Within r2SCAN, the CoMn3N4(31-1) surface (C2/m) is found to have a WF of 3.9 eV.
Within r2SCAN, In2ThO4 (P4/mmm) is found to have a G of 47 GPa and a modulus of elasticity of 125 GPa.
Within r²SCAN+rVV10, PtSiS3 (C2/m) is found to have a heat of formation of -0.6 eV atom⁻¹.
Within r2SCAN, Mg3HgS4 (P-3m1) is found to have a ρ of 4.10 g/cc and a crystal binding energy relative to isolated atoms of 3.43 eV atom⁻¹.